We ran r²SCAN+rVV10 on rutile TiO₂ with 2 Ti replaced by La and 2 O by F in a supercell of 8 formula units (lowest-energy arrangement identified, zero stress, space group P1, ideal rutile cell setting with a ≤ b) (remark: not checked against measurements; the rutile cell is partly reconstructed; undoped rutile TiO2 comes out much too soft; includes local shifts around the defects) and found that its average polar displacement of Ti along a is 0.003 Å, its average polar displacement of Ti along b is 0.035 Å, its mean polar displacement Δ_Ti along c is 0.034 Å and its P_ion (formal charges) is 7.0 μC cm⁻².

We ran r²SCAN+rVV10 on TiO₂ (rutile) ((100) film strained 50% of the way to the lattice of IrO2, space group Pnn2, the ideal rutile cell's axes) (remark: not checked against measurements; functionals give different space groups; undoped rutile TiO2 comes out much too soft) and found that its average polar displacement of Ti along a is 0.000 Å, its average polar displacement of Ti along b is 0.000 Å and its mean polar displacement Δ_Ti along c is 0.113 Å.

We ran LDA on a (110) superlattice of perovskite SrTiO3 and CaTiO3 (1 and 1 cation planes in turn, stress-free, space group P42mc, pseudocubic axes a ≤ b) (remark: not checked against measurements; omits the quantum motion that keeps real SrTiO3 non-polar) and found that its average polar displacement of Ti along a is 0.000 Å, its average polar displacement of Ti along b is 0.000 Å and its mean polar displacement Δ_Ti along c is 0.127 Å.

When Ge-substituted anatase TiO₂ (5 Ge on Ti sites per 8 formula units) (single SQS, zero stress, space group P2, ideal anatase axes with a ≤ b) is calculated with LDA (remark: not checked against measurements; includes local shifts around the defects), the average polar displacement of Ti along a is 0.002 Å, the average polar displacement of Ti along b is 0.002 Å, the mean polar displacement Δ_Ti along c is 0.000 Å and the P_ion (formal charges) is 0.0 μC cm⁻².

When perovskite BaTiO3 with 1 Mg for Ti and 2 Ta for Ti in 8 formula units (lowest arrangement found, stress-free, space group Cm, pseudocubic axes a ≤ b ≤ c) is calculated with LDA (remark: not checked against measurements; includes local shifts around the defects), the average polar displacement of Ti along a is 0.072 Å, the average polar displacement of Ti along b is 0.072 Å and the mean polar displacement Δ_Ti along c is 0.054 Å.

We ran GGA-PBEsol on the 8-formula-unit SrTiO₃ perovskite supercell with 1 Ga substituted for Ti and 1 F for O (most stable configuration found, stress-free, Pm symmetry, pseudocubic setting (a ≤ b ≤ c)) (remark: not checked against measurements; its symmetry isn't settled; omits the quantum motion that keeps real SrTiO3 non-polar; includes local shifts around the defects) and found that its average polar displacement of Ti along a is 0.011 Å, its average polar displacement of Ti along b is 0.000 Å and its mean polar displacement Δ_Ti along c is 0.090 Å.

We ran LDA on rutile-type TiO₂ with 2 substitutional Ga on the Ti sublattice and 1 vacancy on the O sublattice per 8-formula-unit cell (epitaxial (110) film at a biaxial strain of -2%, most stable of the arrangements tested, Cm phase, in the ideal rutile frame with a ≤ b) (remark: not checked against measurements; for one orientation of the dopants; undoped rutile TiO2 comes out much too soft; includes local shifts around the defects) and found that its average polar displacement of Ti along a is 0.070 Å, its average polar displacement of Ti along b is 0.070 Å and its mean polar displacement Δ_Ti along c is 0.075 Å.

We ran GGA-PBEsol on Hf-substituted anatase TiO₂ (1 Hf on Ti sites per 8 formula units) ((101) film at +2% biaxial strain, space group P1, the ideal anatase cell's axes) (remark: not checked against measurements; includes local shifts around the defects) and found that its average polar displacement of Ti along a is 0.004 Å, its average polar displacement of Ti along b is 0.012 Å and its mean polar displacement Δ_Ti along c is 0.002 Å.

We ran GGA-PBEsol on rutile TiO2 with 2 Al for Ti and 1 O vacancy in 8 formula units (lowest arrangement found, (100) film at -1% biaxial strain, space group P1, the ideal rutile cell's axes) (remark: not checked against measurements; undoped rutile TiO2 comes out much too soft; includes local shifts around the defects) and found that its average polar displacement of Ti along a is 0.042 Å, its average polar displacement of Ti along b is 0.039 Å, its mean polar displacement Δ_Ti along c is 0.040 Å and its P_ion (formal charges) is 12.9 μC cm⁻².

We ran GGA-PBEsol on Sn-doped rutile TiO₂ (1 Sn replacing Ti in 8 formula units) (epitaxial (001) film, misfit strain +2%, P1 symmetry, a ≤ b in the ideal rutile setting) (remark: not checked against measurements; functionals disagree on whether it's polar; undoped rutile TiO2 comes out much too soft; includes local shifts around the defects) and found that its average polar displacement of Ti along a is 0.020 Å, its average polar displacement of Ti along b is 0.025 Å and its mean polar displacement Δ_Ti along c is 0.005 Å.

When (Mg, Sb) co-doped anatase TiO₂ (1 Mg_Ti + 2 Sb_Ti in 8 f.u.) (lowest-energy configuration found, zero stress, space group P2, axes of the ideal anatase cell with a ≤ b) is calculated with LDA (remark: not checked against measurements; includes local shifts around the defects), the average polar displacement of Ti along a is 0.010 Å, the average polar displacement of Ti along b is 0.010 Å, the mean polar displacement Δ_Ti along c is 0.000 Å and the P_ion (formal charges) is 1.3 μC cm⁻².

When rutile TiO2 with 1 Al for Ti and 1 F for O in 8 formula units (lowest arrangement found, (101) film clamped to the lattice of RuO2, space group P1, the ideal rutile cell's axes) is calculated with LDA (remark: not checked against measurements; for one orientation of the dopants; undoped rutile TiO2 comes out much too soft; includes local shifts around the defects), the average polar displacement of Ti along a is 0.006 Å, the average polar displacement of Ti along b is 0.008 Å, the mean polar displacement Δ_Ti along c is 0.049 Å and the P_ion (formal charges) is 8.5 μC cm⁻².

We ran GGA-PBEsol on TiO₂ (rutile) ((111) film at +3% biaxial strain, space group Cc, the ideal rutile cell's axes a ≤ b) (remark: not checked against measurements; functionals disagree on how polar it is; undoped rutile TiO2 comes out much too soft) and found that its average polar displacement of Ti along a is 0.043 Å, its average polar displacement of Ti along b is 0.043 Å and its mean polar displacement Δ_Ti along c is 0.049 Å.

We ran r²SCAN+rVV10 on rutile-type TiO₂ with 2 substitutional La on the Ti sublattice and 1 vacancy on the O sublattice per 8-formula-unit cell (most stable configuration found, (101)-oriented film pseudomorphic on MoO₂, P1 symmetry, axes of the ideal rutile cell) (remark: not checked against measurements; the rutile cell is probably only metastable; the rutile cell is partly reconstructed; for one orientation of the dopants; undoped rutile TiO2 comes out much too soft; includes local shifts around the defects) and found that its average polar displacement of Ti along a is 0.000 Å, its average polar displacement of Ti along b is 0.003 Å, its mean polar displacement Δ_Ti along c is 0.069 Å and its P_ion (formal charges) is 10.9 μC cm⁻².

When (Ca, Ta) co-doped rutile TiO₂ with 1 Ca and 2 Ta on Ti sites in 8 formula units (lowest-energy arrangement identified, zero stress, space group Cm (No. 8), axes of the ideal rutile cell with a ≤ b) is calculated with LDA (remark: not checked against measurements; undoped rutile TiO2 comes out much too soft; includes local shifts around the defects), the average polar displacement of Ti along a is 0.066 Å, the average polar displacement of Ti along b is 0.066 Å and the mean polar displacement Δ_Ti along c is 0.044 Å.

We ran r²SCAN+rVV10 on a perovskite SrTiO₃/SrZrO₃ (110) superlattice ((m, n) = (1, 1) cation planes, stress σ = 0, SG P21, apc ≤ bpc) (remark: not checked against measurements; omits the quantum motion that keeps real SrTiO3 non-polar) and found that its average polar displacement of Ti along a is 0.000 Å, its average polar displacement of Ti along b is 0.000 Å and its mean polar displacement Δ_Ti along c is 0.195 Å.

We ran LDA on Zn-doped anatase TiO₂ (1 Zn substituting for Ti and 1 interstitial Zn per 8 formula units) (lowest-energy configuration found, zero stress, space group P1, axes of the ideal anatase cell with a ≤ b) (remark: not checked against measurements; includes local shifts around the defects) and found that its average polar displacement of Ti along a is 0.018 Å, its average polar displacement of Ti along b is 0.023 Å and its mean polar displacement Δ_Ti along c is 0.016 Å.

We ran GGA-PBEsol on Ruddlesden-Popper Sr5Ti4O13 ((001) film at 0% biaxial strain, space group Ccc2, the ideal Ruddlesden-Popper cell's axes a ≤ b) (remark: not checked against measurements; functionals disagree on whether it's polar) and found that its average polar displacement of Ti along a is 0.013 Å, its average polar displacement of Ti along b is 0.013 Å and its mean polar displacement Δ_Ti along c is 0.000 Å.

When perovskite-type SrTiO₃ incorporating 1 In on the Ti sublattice and 1 H in the interstices per 8 formula units (minimum-energy configuration among those sampled, fully optimized, P1 symmetry, a ≤ b ≤ c in pseudocubic notation) is calculated with r²SCAN+rVV10 (remark: not checked against measurements; omits the quantum motion that keeps real SrTiO3 non-polar; includes local shifts around the defects), the average polar displacement of Ti along a is 0.041 Å, the average polar displacement of Ti along b is 0.006 Å and the mean polar displacement Δ_Ti along c is 0.112 Å.

When TiO₂ (rutile) ((100) film clamped to the lattice of SnO2, space group Pnn2, the ideal rutile cell's axes) is calculated with r²SCAN+rVV10 (remark: not checked against measurements; undoped rutile TiO2 comes out much too soft), the average polar displacement of Ti along a is 0.000 Å, the average polar displacement of Ti along b is 0.000 Å and the mean polar displacement Δ_Ti along c is 0.277 Å.

When a perovskite SrTiO₃/CaHfO₃ (111) superlattice (2 and 2 cation planes in turn, stress-free, space group R3, pseudocubic axes a ≤ b ≤ c) is calculated with GGA-PBEsol (remark: not checked against measurements; omits the quantum motion that keeps real SrTiO3 non-polar), the average polar displacement of Ti along a is 0.094 Å, the average polar displacement of Ti along b is 0.094 Å and the mean polar displacement Δ_Ti along c is 0.094 Å.

We ran GGA-PBEsol on rutile-type TiO₂ with 2 substitutional Sc on the Ti sublattice and 1 vacancy on the O sublattice per 8-formula-unit cell (most stable configuration found, (101)-oriented film pseudomorphic on SnO₂, P1 symmetry, axes of the ideal rutile cell) (remark: not checked against measurements; undoped rutile TiO2 comes out much too soft; includes local shifts around the defects) and found that its average polar displacement of Ti along a is 0.067 Å, its average polar displacement of Ti along b is 0.065 Å, its mean polar displacement Δ_Ti along c is 0.002 Å and its P_ion (formal charges) is 8.1 μC cm⁻².

When an anatase cell of 8 TiO₂ units in which fluorine replaces 4 of the oxygen atoms and 1 titanium atom is missing (lowest-energy configuration found, zero stress, space group P2, axes of the ideal anatase cell with a ≤ b) is calculated with LDA (remark: not checked against measurements; includes local shifts around the defects), the average polar displacement of Ti along a is 0.012 Å, the average polar displacement of Ti along b is 0.012 Å, the mean polar displacement Δ_Ti along c is 0.000 Å and the P_ion (formal charges) is 3.1 μC cm⁻².

When the 8-formula-unit SrTiO₃ perovskite supercell with 2 La substituted for Sr and 2 Ga for Ti (unstressed Cm phase, single quasi-random configuration, pseudocubic frame with a ≤ b ≤ c) is calculated with GGA-PBEsol (remark: not checked against measurements; functionals disagree on whether it's polar; omits the quantum motion that keeps real SrTiO3 non-polar; includes local shifts around the defects), the average polar displacement of Ti along a is 0.016 Å, the average polar displacement of Ti along b is 0.013 Å and the mean polar displacement Δ_Ti along c is 0.013 Å.